Computed values

Compound  Symmetry  System  Functional  Remark  Result
Hf6AlGaN2  Amm2, No. 38  +1.6% strain along [001], no Poisson relaxation  PET-OMat-S (machine-learned potential)  -  strain energy per atom 2.857 meV/atom; σ_uniaxial (tensile > 0) 3.294 GPa
AgCu4NiSn2  Pmm2, No. 25  -2% uniaxial deformation along [010]  MACE-MPA-0 (machine-learned potential)  -  strain energy per atom 1.468 meV/atom; σ_uniaxial (tensile > 0) -1.644 GPa
UAuSb2  P4/nmm  +3% biaxial strain in the (001) plane, other dimensions held  DFT-PBEsol  doubtful  strain energy per atom 26.02 meV/atom
Ga2S3 (digallium trisulfide)  Cm, No. 8  +0.8% uniaxial deformation along [001]  DFT-PBEsol  -  strain energy per atom 0.077 meV/atom; σ_uniaxial (tensile > 0) 0.266 GPa
K2NiH4  I4/mmm, No. 139  under +1.5% shear between [001] and [100]  DFT-PBEsol  -  strain energy per atom 0.092 meV/atom; shearing stress (τ) 0.120 GPa
HfOS (hafnium oxysulfide)  P2_13, No. 198  -3% uniaxial deformation along [001]  DFT-r2SCAN  -  strain energy per atom 7.364 meV/atom; σ_uniaxial (tensile > 0) -5.043 GPa
C10H14O4Pt  P-1  -0.8% biaxial strain in the (001) plane  rVV10  -  strain energy per atom 0.118 meV/atom; average in-plane normal stress (+ tensile, − compressive) -0.249 GPa
Si2C3  Imma, No. 74  (010) plane strained biaxially by +2.4%, remaining dimensions unchanged  GFN1-xTB (tight binding)  -  strain energy per atom 27.90 meV/atom; average in-plane normal stress (+ tensile, − compressive) 15.52 GPa
Pb4GeS2Se3  R-3m, No. 166  (11-20) plane strained biaxially by -1.5%, remaining dimensions unchanged  DFT-PBEsol  -  strain energy per atom 5.217 meV/atom; average in-plane normal stress (+ tensile, − compressive) -2.229 GPa
Sc3AlN4  P2/m, No. 10  +0.75% isotropic strain within the (100) plane  DFT-r2SCAN  -  strain energy per atom 1.578 meV/atom; average in-plane normal stress (+ tensile, − compressive) 3.428 GPa
Ga4In3P5As2  R3m, No. 160  -1.5% isotropic strain within the (0001) plane  DFT-PBEsol  -  strain energy per atom 5.217 meV/atom; average in-plane normal stress (+ tensile, − compressive) -2.378 GPa
CuAu-ordered CuInS2  P-4m2  +1.6% biaxial strain in the (001) plane  PET-OMAD-S (machine-learned potential)  -  strain energy per atom 2.272 meV/atom; average in-plane normal stress (+ tensile, − compressive) 1.086 GPa
GeCu2O4  C2/c, No. 15  -1% isotropic strain within the (110) plane  MACE-MPA-0 (machine-learned potential)  doubtful: it relaxed to a cell whose proportions differ from the given one's by over 8%  strain energy per atom 0.834 meV/atom; average in-plane normal stress (+ tensile, − compressive) -1.097 GPa
H-type lanthanum pyrosilicate  P-1, No. 2  +1.5% strain along [010], no Poisson relaxation  DFT-PBEsol  -  strain energy per atom 1.492 meV/atom; σ_uniaxial (tensile > 0) 2.402 GPa
SnBiSe3  R-3  +1.6% biaxial strain in the (0001) plane  vdW-DF2  -  strain energy per atom 3.264 meV/atom; average in-plane normal stress (+ tensile, − compressive) 0.972 GPa
BaAg2GeS3Se  P2_1, No. 4  (100) plane strained biaxially by -3%, remaining dimensions unchanged  DFT-PBEsol  -  strain energy per atom 16.59 meV/atom; average in-plane normal stress (+ tensile, − compressive) -3.776 GPa
GaBP2  P3m1  +1.6% biaxial strain in the (11-20) plane, other dimensions held  DFT (LDA)  -  strain energy per atom 7.234 meV/atom; average in-plane normal stress (+ tensile, − compressive) 4.677 GPa
Zr2Ti2CN3  R3m, No. 160  +1.2% uniaxial deformation along [0001]  CHGNet 0.3.0 (machine-learned potential)  -  strain energy per atom 0.771 meV/atom; σ_uniaxial (tensile > 0) 1.876 GPa
ε-Cu3Sn  Pmmn, No. 59  +1.2% uniaxial deformation along [010]  PET-OMAD-S (machine-learned potential)  -  strain energy per atom 0.708 meV/atom; σ_uniaxial (tensile > 0) 1.240 GPa
Pd2Co3Ni2  R3m  -1% biaxial strain in the (11-20) plane  MACE-MPA-0 (machine-learned potential)  -  strain energy per atom 2.804 meV/atom; average in-plane normal stress (+ tensile, − compressive) -3.646 GPa
Fe  Fm-3m  +1% uniaxial strain along [111]  PET-OMat-S (machine-learned potential)  -  strain energy per atom 0.589 meV/atom; σ_uniaxial (tensile > 0) 1.541 GPa
Ca3SiO  Imma  -1% uniaxial strain along [100]  DFT-r2SCAN  -  strain energy per atom 0.925 meV/atom; σ_uniaxial (tensile > 0) -1.306 GPa
Hg3Zn2S5  R3m, No. 160  -1% isotropic strain within the (11-20) plane  DFT-r2SCAN  -  strain energy per atom 1.580 meV/atom; average in-plane normal stress (+ tensile, − compressive) -1.033 GPa
Na5HF4  C2/m  +1% biaxial strain in the (010) plane  DFT-r2SCAN  -  strain energy per atom 0.427 meV/atom; average in-plane normal stress (+ tensile, − compressive) 0.967 GPa